r2SCAN+U run on Fe3ZnCa4Si8O24 [P2, #3] finished: magnetisation = 0.10 T
r²SCAN run on C40 vanadium digermanide finished: magnetisation = 0.11 T, spin polarisation at Fermi level = 34 %